Simulation summary

Within r²SCAN, hexagonal Ti4InC3 [P63/mmc] is found to have an interband part of Im ε(ω) at a photon energy of 3 eV of 18 and an interband part of Im ε(ω) at a photon energy of 5 eV of 12. AlTi3N2 MAX phase was studied in r²SCAN, where its interband part of Im ε(ω) at a photon energy of 0.5 eV equals 52, its interband part of Im ε(ω) at a photon energy of 0.75 eV equals 35, its interband part of Im ε(ω) at a photon energy of 1 eV equals 30, its interband part of Im ε(ω) at a photon energy of 1.25 eV equals 50, its interband part of Im ε(ω) at a photon energy of 1.5 eV equals 39 and its interband part of Im ε(ω) at a photon energy of 2 eV equals 23. La3RhIr [C2/m] was studied in r²SCAN, where its interband part of Im ε(ω) at a photon energy of 3 eV equals 15 and its interband part of Im ε(ω) at a photon energy of 5 eV equals 8.0. rhombohedral Sr2CaAg2Al7 [R-3m] was studied in r²SCAN, where its interband part of Im ε(ω) at a photon energy of 3 eV equals 12 and its interband part of Im ε(ω) at a photon energy of 5 eV equals 4.0. ZrCu2As2 [P-3m1] was studied in r²SCAN, where its interband part of Im ε(ω) at a photon energy of 0.5 eV equals 23, its interband part of Im ε(ω) at a photon energy of 0.75 eV equals 26, its interband part of Im ε(ω) at a photon energy of 1 eV equals 26, its interband part of Im ε(ω) at a photon energy of 1.25 eV equals 22, its interband part of Im ε(ω) at a photon energy of 1.5 eV equals 18 and its interband part of Im ε(ω) at a photon energy of 2 eV equals 15. Within r2SCAN+rVV10, monoclinic HgIBr3 [C2/m] is found to have an interband part of Im ε(ω) at a photon energy of 0.5 eV of 2.6, an interband part of Im ε(ω) at a photon energy of 0.75 eV of 0.32, an interband part of Im ε(ω) at a photon energy of 1 eV of 0.08, an interband part of Im ε(ω) at a photon energy of 1.25 eV of 0.12, an interband part of Im ε(ω) at a photon energy of 1.5 eV of 0.19 and an interband part of Im ε(ω) at a photon energy of 2 eV of 0.79. Within r2SCAN+rVV10, trigonal InGe2SbTe5 [P3m1] is found to have an interband part of Im ε(ω) at a photon energy of 0.5 eV of 17, an interband part of Im ε(ω) at a photon energy of 0.75 eV of 35, an interband part of Im ε(ω) at a photon energy of 1 eV of 28, an interband part of Im ε(ω) at a photon energy of 1.25 eV of 28, an interband part of Im ε(ω) at a photon energy of 1.5 eV of 23 and an interband part of Im ε(ω) at a photon energy of 2 eV of 33. SrPd2Al3 [P6/mmm] was studied in r²SCAN, where its interband part of Im ε(ω) at a photon energy of 3 eV equals 8.6 and its interband part of Im ε(ω) at a photon energy of 5 eV equals 5.7. Within r²SCAN, tetragonal Cr2BeB2 [P4/mbm] is found to have an interband part of Im ε(ω) at a photon energy of 0.5 eV of 34, an interband part of Im ε(ω) at a photon energy of 0.75 eV of 18, an interband part of Im ε(ω) at a photon energy of 1 eV of 15, an interband part of Im ε(ω) at a photon energy of 1.25 eV of 18, an interband part of Im ε(ω) at a photon energy of 1.5 eV of 21 and an interband part of Im ε(ω) at a photon energy of 2 eV of 25. tetragonal Y3ScPd12 [P4/mmm] was studied in r²SCAN, where its interband part of Im ε(ω) at a photon energy of 3 eV equals 20 and its interband part of Im ε(ω) at a photon energy of 5 eV equals 9.3. tetragonal Cu5Au4 [I4/mmm] was studied in r²SCAN, where its interband part of Im ε(ω) at a photon energy of 3 eV equals 7.6 and its interband part of Im ε(ω) at a photon energy of 5 eV equals 4.8. Within r²SCAN, tetragonal Sc3Pt12Al [P4/mmm] is found to have an interband part of Im ε(ω) at a photon energy of 0.5 eV of 57, an interband part of Im ε(ω) at a photon energy of 0.75 eV of 37, an interband part of Im ε(ω) at a photon energy of 1 eV of 25, an interband part of Im ε(ω) at a photon energy of 1.25 eV of 26, an interband part of Im ε(ω) at a photon energy of 1.5 eV of 23 and an interband part of Im ε(ω) at a photon energy of 2 eV of 28. Within r²SCAN, orthorhombic SrCa2Rh [Cmcm] is found to have an interband part of Im ε(ω) at a photon energy of 3 eV of 6.4 and an interband part of Im ε(ω) at a photon energy of 5 eV of 2.3. tetragonal PdPt [I41/amd] was studied in r²SCAN, where its interband part of Im ε(ω) at a photon energy of 3 eV equals 12 and its interband part of Im ε(ω) at a photon energy of 5 eV equals 4.4. Within r²SCAN, orthorhombic ScMoAl [Imma] is found to have an interband part of Im ε(ω) at a photon energy of 0.5 eV of 60, an interband part of Im ε(ω) at a photon energy of 0.75 eV of 41, an interband part of Im ε(ω) at a photon energy of 1 eV of 43, an interband part of Im ε(ω) at a photon energy of 1.25 eV of 33, an interband part of Im ε(ω) at a photon energy of 1.5 eV of 23 and an interband part of Im ε(ω) at a photon energy of 2 eV of 22. tetragonal HfNiGe2 [P4/nmm] was studied in r²SCAN, where its interband part of Im ε(ω) at a photon energy of 0.5 eV equals 90, its interband part of Im ε(ω) at a photon energy of 0.75 eV equals 63, its interband part of Im ε(ω) at a photon energy of 1 eV equals 57, its interband part of Im ε(ω) at a photon energy of 1.25 eV equals 35, its interband part of Im ε(ω) at a photon energy of 1.5 eV equals 25 and its interband part of Im ε(ω) at a photon energy of 2 eV equals 19.